DFT results

DFT-r2SCAN predicts that the (110) surface plane of HgMgTe2 (#122) (film 13.7 angstroms in thickness) has an IP of 5.61 eV. DFT-PBEsol predicts that the (100) surface plane of Hg4CdSSe4 (#119) (film 8.6 angstroms in thickness) has an IP of 5.39 eV. DFT-r2SCAN gives the (100) surface plane of Ag2S3 (#43) (film 6.0 angstroms in thickness) an IP of 5.76 eV. PBE0@PBE predicts that a free-standing 2D crystal of BiSb3Te6 (#6) (1-layer slab) has an IP of 5.61 eV. DFT-HSE06 gives the (110) surface plane of In2AsBi (#122) (film 9.2 angstroms in thickness) an IP of 4.78 eV. DFT-HSE06 predicts that the (010) surface of Cd3Hg2S5 (Imm2) (10.3 Å film) has an IP of 6.49 eV. DFT-PBEsol gives a (100)-oriented slab of In4ScN5 (approximately 7 Å thick, {310} in cubic notation, with aluminum replacing the outermost indium) an IP of 4.88 eV. DFT-PBEsol gives the (110) surface plane of SnS2 (#122) (film 8.1 angstroms in thickness) an IP of 6.48 eV. In the lab, SnS2 (P-3m1) shows an ionisation energy of 6.54 eV.